According to GGA-PBEsol, InGaAlSb3 (space group P3m1) ([1-100] axis strained uniaxially by +1%) has an average transverse strain of -0.297 %.